First-principles data

Task: estimate the r²SCAN result for the Rh-Zn compound RhZn6 (C2/c, No. 15).
Answer: E_p,mid/E_p,max of the three principal plasma energies 0.95, fraction of incident solar radiation absorbed by a flat surface 36 %, daylight transmittance at a film thickness of 10 nm 24 %, plasmonic quality factor −ε_1/ε_2 at 633 nm 0.11, reflectance at 633 nm 54 % and variation of reflectance R with polarisation at 633 nm 10 points